Computed values

According to HISS, interstitial H close to the interface of a nitrided SiO2 layer on 4H-SiC(11-20) (host a-SiO2, depth from interface 2: 4.9 Å, bonded neighbors: 1 O at q = +1, 1 Si at q = -1) (remark: one site in one model; shallow levels aren't counted; its depth differs with its charge) has a stable charge with the Fermi level at the VBM of 4H-SiC of 1 e and a stable charge with the Fermi level at the CBM of 4H-SiC of -1 e.
According to HSE06, a C dangling bond (backed by three Si) with the C replaced by B, near the interface of Al2O3 on 4H-SiC(0001) (distance from interface 2 1.1 Å, within 4H-SiC, (000-1) C-face in contact with Al2O3) (remark: one site in one model; shallow levels aren't counted) has a stable charge with the Fermi level at the VBM of 4H-SiC of 1 e and a stable charge with the Fermi level at the CBM of 4H-SiC of -2 e.